First-principles data

Compound; Space group; Theory; Result
Ti3Mn2; P4/mmm, tetragonal; r2SCAN meta-GGA; "interband ε2 (3 eV) 21; interband ε2 (5 eV) 9.6"
CuAg4Zn5; P4/mmm, tetragonal; r2SCAN meta-GGA; "interband ε2 (0.5 eV) 42; interband ε2 (0.75 eV) 12; interband ε2 (1 eV) 3.8; interband ε2 (1.25 eV) 1.9; interband ε2 (1.5 eV) 1.3; interband ε2 (2 eV) 5.7"
Ca2Ni3Al9; Cmcm; r2SCAN meta-GGA; "interband ε2 (0.5 eV) 26; interband ε2 (0.75 eV) 18; interband ε2 (1 eV) 18; interband ε2 (1.25 eV) 23; interband ε2 (1.5 eV) 29; interband ε2 (2 eV) 35"
V4WRh; C2/m, monoclinic; r2SCAN meta-GGA; "interband ε2 (3 eV) 24; interband ε2 (5 eV) 11"